First-principles data

Within r2SCAN with HSE06 band edges, Be on the B site in Ca2SiB2O7 in P-42_1m (remark: further charges may be stable) is found to have a N_unpaired (q = 0) of 1 and a N_unpaired (q = -1) of 0.00.
Within HSE06, Ti on the Hf site complexed with F on the O site in zircon-type hafnium silicate (remark: some electrons of F_O–Ti_Hf(-4) may be the host's own) is found to have a transition level ε(4-/3-) measured from the VBM of 7.14 eV and a transition level ε(4-/3-) measured down from the CBM of 0.10 eV.
O on N's site in Ca5Si2N6 in C2/m (site 8j at 0.24 0.15 0.86, in the growth that favours it most) was studied in r2SCAN with HSE06 band edges, where its formation energy ΔE_f with the Fermi level at the center of the bandgap equals 0.60 eV.
Within PBE0, a Si vacancy complexed with C on the Si site in β-silicon nitride (remark: C_Si–v_Si(-4) may not be converged; C_Si–v_Si can rearrange into a lower defect; v_Si(-4) may not be converged; v_Si can rearrange into a lower defect) is found to have a pair binding energy ((C_Si–V_Si)^4- formed from C_Si^0 + V_Si^4-, isolated defects minus complex) of 0.96 eV.
A (100)-oriented surface of SnPtSm in Pnma (outermost layer Sm, subsurface Sn) was studied in r²SCAN, where its isotropic surface stress f (tensile positive) equals 0.9 N/m.
Within HSE06, a Sc vacancy complexed with Mg on the Sc site in C-type scandia (remark: another spin is within 0.1 eV) is found to have a magnetic moment (q = 0) of 0 μ_B.
Within CCSD(T) embedded in RPA+, P hopping between interstitial positions in orthorhombic disilicon dinitride oxide (singly positive) (remark: this method missed its lab check) is found to have a ΔE_m ([0 0 1] direction) of 1.00 eV.
Br on the S site in IrSiS in P2_1/c was studied in r2SCAN with HSE06 band edges (remark: further charges may be stable), where its transition level ε(0/+) measured from the VBM equals 1.78 eV and its transition level ε(0/+) measured down from the CBM equals 0.04 eV.
A (111)-oriented surface of SnPb3Te4 in P4/mmm (outermost layer PbTe, subsurface PbTe and SnTe and, on the other side, outermost layer PbTe, subsurface SnTe) was studied in r2SCAN+rVV10, where its mean specific surface energy equals 0.38 J m-2 and its half the trace of the mean surface stress tensor (tensile positive) equals 0.0 N/m.
Within HSE06, a (310)-oriented surface of ZnMg3O4 in Pm-3m (outermost layer MgZnO2, subsurface Mg2O2, from the bulk band edges) is found to have a valence band maximum below the vacuum level of 5.53 eV.
Within HSE06, an interstitial Cu atom complexed with C on the Si site in alpha-quartz silica (remark: the host may rearrange around C_Si–Cu_i(-1); C_Si–Cu_i can rearrange into a lower defect; the host may rearrange around Cu_i(-1)) is found to have a pair binding energy ((C_Si–Cu_i)^- formed from C_Si^0 + Cu_i^-, isolated defects minus complex) of 1.84 eV.
Se on the Cl site in TaI2Cl2 in Immm was studied in r2SCAN+rVV10 with HSE06 band edges, where its N_unpaired (q = +1) equals 0.00, its N_unpaired (q = 0) equals 1 and its N_unpaired (q = -1) equals 0.00.
Vanadium hopping between interstitial positions in aluminum arsenide (net charge 0, unpaired electrons: 5) was studied in r²SCAN, where its migration energy E_m for 3D transport equals 1.02 eV.
Within r2SCAN+rVV10 with HSE06 band edges, Cr on the Sn site in SnAu2BaS4 in C222_1 (at the chemical potential limit most favorable to the defect) (remark: further charges may be stable) is found to have a formation energy ΔE_f with the Fermi level at the center of the bandgap of 1.28 eV.
A (101)-oriented surface of Ag2LaSi2 in I4/mmm (outermost layer La, subsurface Ag) was studied in r²SCAN, where its WF equals 2.00 eV.
Within r2SCAN+rVV10, AgTl2Br2Cl in Cmc2_1 is found to have a calculated electronic band gap of 2.74 eV.